First-principles data

## orthorhombic ZrTaN3(001) surface (Pnma), thickness t = 12.0 Å
r2SCAN results
valence band maximum below the vacuum level: 5.16 eV

## trigonal PtTiNb2S8 (P3m1), neutral Pt-on-S antisite (site 2 of 8), 36-atom simulation cell, with respect to the elemental phases
r2SCAN+D3(BJ) results
formation energy: 2.37 eV

## tetragonal Ga4AlP4As (I-4m2), neutral Ga interstitial, 50-atom simulation cell
r2SCAN results
calculated largest E_g near the Fermi energy: 1.284 eV
calculated energy of the lowest unoccupied state relative to the highest occupied state: 0.000 eV

## monoclinic Ba4PtAg2(110) surface (C2/m), thickness t = 13.5 Å
HSE06 results
DOS within ~0.2 eV of E_F: 0.504 states/eV per atom

## K2VBr6 (Fm-3m), (111) surface, 17.6 Å film
HISS results
magnetic moment per atom: 0.11 μ_B/atom

## monoclinic SrMg2Zn9 (C2/m)
HISS results
DOS within ~0.4 eV of E_F: 0.247 states/eV per atom

## triclinic Ti2HgCl4 (P-1), Br substitutional on Cl (site 2 of 2), on 1 of 16 sublattice sites
rVV10 results
a-axis lattice constant: 3.263 angstrom
length of lattice vector b: 5.929 angstrom
unit-cell edge length c: 9.352 angstrom
mean dopant–neighbour distance over the 3 closest atoms: 2.687 angstrom
lattice volume change on a per-atom basis: 1.781 %

## hexagonal CaCuAs(10-10) surface (P-62m), thickness t = 17.5 Å
r2SCAN results
average nearest-neighbour interatomic distance: 2.677 angstrom
film thickness measured between the outermost atomic centers: 16.81 angstrom
shortest interatomic distance: 2.526 angstrom

## tetragonal VW2Si6 (I4/mmm)
r2SCAN results
formation energy per atom: -0.35 eV atom⁻¹

## cubic MgHfIr2 (Fm-3m)
r2SCAN-L results
DOS within ~0.2 eV of E_F: 0.093 states/eV per atom

## SiGe (P-6m2), As substituting for Ge (site 1 of 3), 1 in 24
LAK results
remark: doubtful: it includes the strain energy of another functional's geometry
substitution energy: 0.60 eV

## NbIr (Pmma), Ti substituting for Nb (site 2 of 2), 1 in 12
vdW-DF-cx results
DOS within ~0.4 eV of E_F: 0.863 states/eV per atom